Calculated properties

Experimentally, CdIn2O4 (Fd-3m) has a density of 6.92 g/cm³ (spinel, powder). At the r²SCAN level, cubic spinel cadmium indium oxide shows a crystal density of 6.93 g cm⁻³, an energy above the lowest-energy combination of other phases of -17 meV atom⁻¹ and a cohesive energy per atom of 4.16 eV per atom.

At the r²SCAN+rVV10 level, monoclinic NaBaBS3 (space group P2_1/c) shows a crystal density of 3.28 g cm⁻³, an energy above the lowest-energy combination of other phases of -28 meV atom⁻¹ and a cohesive energy per atom of 4.63 eV per atom.

At the r²SCAN+U level, cubic TiV2O4 (space group Fd-3m) shows a crystal density of 4.59 g cm⁻³ and an energy above the lowest-energy combination of other phases of -3 meV atom⁻¹.

According to r²SCAN, orthorhombic BaMg2O3 (space group Cmc2_1) has a crystal density of 4.29 g cm⁻³, an energy above the lowest-energy combination of other phases of 90 meV atom⁻¹ and a cohesive energy per atom of 5.14 eV per atom.

At the r²SCAN level, rhombohedral Cs3Ag3As2 (space group R-3m) shows a crystal density of 5.42 g cm⁻³, an energy above the lowest-energy combination of other phases of -54 meV atom⁻¹ and a cohesive energy per atom of 2.49 eV per atom.

When Cu2SiTe3 (cubic or tetragonal) is measured, the density is 5.47 g/cm³ (300 K). At the r²SCAN+rVV10 level, monoclinic Cu2SiTe3 (space group Cc) shows a crystal density of 5.82 g cm⁻³, an energy above the lowest-energy combination of other phases of 21 meV atom⁻¹ and a cohesive energy per atom of 3.52 eV per atom.

At the r²SCAN level, orthorhombic SrFe2OSe2 (space group Pmmn) shows a crystal density of 4.98 g cm⁻³, an energy above the lowest-energy combination of other phases of 28 meV atom⁻¹ and a cohesive energy per atom of 4.55 eV per atom.

According to r²SCAN, ThNi5P2 (space group Immm) has a crystal density of 9.15 g cm⁻³, an energy above the lowest-energy combination of other phases of 8 meV atom⁻¹, a cohesive energy per atom of 5.23 eV per atom and a Fermi-level density of states of 0.75 per eV per atom.

At the r²SCAN+U level, fresnoite-type Rb2V3O8 shows a crystal density of 3.38 g cm⁻³ and an energy above the lowest-energy combination of other phases of -25 meV atom⁻¹.

According to r²SCAN, rhombohedral Ti5CO2N2 (space group R-3m) has a crystal density of 5.30 g cm⁻³, an energy above the lowest-energy combination of other phases of 45 meV atom⁻¹, a cohesive energy per atom of 6.71 eV per atom and a Fermi-level density of states of 0.51 per eV per atom.

At the r²SCAN+rVV10 level, CdAlSbS (space group Pca21) shows a crystal density of 4.56 g cm⁻³, an energy above the lowest-energy combination of other phases of 46 meV atom⁻¹ and a cohesive energy per atom of 3.28 eV per atom.

At the r²SCAN+rVV10 level, monoclinic GeSbSe (space group C2/m) shows a crystal density of 5.34 g cm⁻³, an energy above the lowest-energy combination of other phases of 66 meV atom⁻¹ and a cohesive energy per atom of 3.28 eV per atom.

At the r²SCAN level, Sr2OF2 (space group P-3m1) shows a crystal density of 4.60 g cm⁻³ and a cohesive energy per atom of 5.32 eV per atom.

According to r²SCAN, hexagonal Ni6Si2B (space group P-62m) has a crystal density of 7.73 g cm⁻³, an energy above the lowest-energy combination of other phases of -16 meV atom⁻¹, a cohesive energy per atom of 5.29 eV per atom and a Fermi-level density of states of 0.41 per eV per atom.

In experiments on Fe2O3 (R-3c), the density is 5.26 g/cm³ (hematite, specific gravity) and the cohesive energy is 2404.3 kJ/mol (298.15 K, atomisation enthalpy at 298 K). At the r²SCAN level, α-iron sesquioxide (space group R-3c) shows a crystal density of 5.32 g cm⁻³, an energy above the lowest-energy combination of other phases of -80 meV atom⁻¹ and a cohesive energy per atom of 5.26 eV per atom.

At the GGA-PBEsol level, inverse Heusler Fe2CoSi shows a crystal density of 7.79 g cm⁻³, an energy above the lowest-energy combination of other phases of -6 meV atom⁻¹ and a Fermi-level density of states of 0.38 per eV per atom.